Calculated properties

- Cl-terminated Ge(001)-(2×1) except at the reaction site, reaction Cl* + H* → HCl(g) (recombinative desorption) at the two atoms of one dimer (Ge-Cl and Sn-H), in-plane supercell area 2.56 nm²: r2SCAN+rVV10 Cl-H distance at the transition state (a bond that the reaction forms) 1.60 Å, Sn-H distance at the transition state (a bond that the reaction breaks) 2.03 Å, Ge-Cl distance at the transition state (a bond that the reaction breaks) 2.39 Å, lower bound on the transition state's imaginary frequency 772 cm-1